Calculated properties

At the GGA-PBE level, substitutional N on the O site (N_{O}) in alpha-quartz silica (1-in-18 replacement) (remark: doubtful) shows a max. atomic spin moment ms of 0.542 μ_B.

At the WC level, the (001) surface of HfTiO4 (P2/c) (5.1 Å film) shows a conduction band minimum below the vacuum level of 3.0 eV.

According to rev-vdW-DF2, a neutral Te-on-Se antisite defect (Te_{Se}) in ordered WSe0.5Te1.5 (P3m1, no. 156) (cell size N_atoms = 24) has a computed widest DOS gap near the Fermi level EF of 0.736 eV and a computed E_LUMO − E_HOMO of 0.736 eV.

At the HSE06@PBE level, HfGeTe4 (Cmc21) shows a computed Eg^dir of 1.026 eV.

According to GGA-PBE, a neutral single vacancy (Va_{Au}) in hcp gold (cell size N_atoms = 36) has a mean outward relaxation of the nearest neighbours around the defect of -0.053 Å and a maximum displacement of a host atom from its unrelaxed position of 0.063 Å.

According to GGA-PBE, substitutional As on the Te site (As_{Te}) (next to 2 Bi and 4 Sb) in a sheet of BiSbTe3 (doped with 16.7% arsenic) has a vacuum work function of 5.1 eV.

At the PET-MAD-S 1.6 (machine-learned potential) level, ordered In0.75Ga0.25P (Pm, no. 6) shows a Debye temperature derived from elastic moduli of 315.0 K.

According to MACE-MPA-0 (machine-learned potential), the IrPd (110) surface (P4/mmm, no. 123) (9.7 Å thick layer) has a surface energy σ of 2.1 J/m².

At the GGA-PBEsol level, the delta-titanium nitride (110) surface (8.9 Å thick layer) shows a vacuum work function of 3.1 eV. Experiment gives TiN (Fm-3m) a work function of 4.7 eV.

According to GGA-PBE, a neutral vacant Si site (Va_{Si}) in ε-cobalt monosilicide (cell size N_atoms = 32) (remark: doubtful: the moment doesn't fit the electron count, so bands are partly filled on this k-mesh) has a total magnetic moment per cell of 3.649 μ_B and a max. atomic spin moment ms of 0.373 μ_B.

At the GGA-PBEsol level, the iridium oxide (100) surface (P42/mnm, no. 136) (6.7 Å thick layer) shows a vacuum work function of 6.3 eV.

At the GGA-PBE level, the (0001) surface of beta-Ge3N4 (P63/m) (6.2 Å film) shows an E_vac − E_VBM of 6.2 eV.